First-principles data

| Compound | System | Method | Remark | Result |
|---|---|---|---|---|
| (0001) surface of ruthenium with every fcc hollow occupied by one hydrogen atom | P atom (bonded to 3 Cl, and to Ru of the surface) of intact adsorbed PCl3, 0.99 nm⁻² coverage | RPBE ΔSCF on r2SCAN+rVV10 geometries | its lab check passed, but had no case like this | binding energy of the P 2p3/2 photoemission line (zero at the Fermi level, calibrated using one measured line) 132.25 eV |
| clean InP(110) surface | surface P atom (bonded to H and 3 In; 0.4 Å below the adsorbate-free surface's top heavy atom) beside the adsorbed product of the step NH3 → NH2* + H* (NH3 dissociates at a bond to H), 0.68 nm⁻² coverage | r2SCAN ΔSCF on r2SCAN+rVV10 geometries | its lab check passed, but had no case like this; the product may have lower forms | P 2p3/2 core ionization energy (relative to the vacuum level of the surface with no adsorbate, calibrated using one experimental peak) 134.02 eV; P 2p3/2 chemical shift referenced to the substrate's own P 2p3/2 line 0.70 eV; P 2p3/2 core-level shift excluding final-state screening, relative to the same line of the substrate 0.23 eV; P 2p3/2 core-level shift from the substrate line (final-state part only) 0.47 eV |
| bare W(110) surface | P atom (in C4H10O2P; bonded to 2 O and C, and to W of the surface) of reacted BuPO3H2 (split into C4H10O2P (on W) and OH (on W)), 0.67 nm⁻² coverage | RPBE ΔSCF on r2SCAN+rVV10 geometries | its lab check passed, but had no case like this; other products may be lower | binding energy of the P 2p3/2 photoemission line (zero at the Fermi level, calibrated using one measured line) 131.75 eV |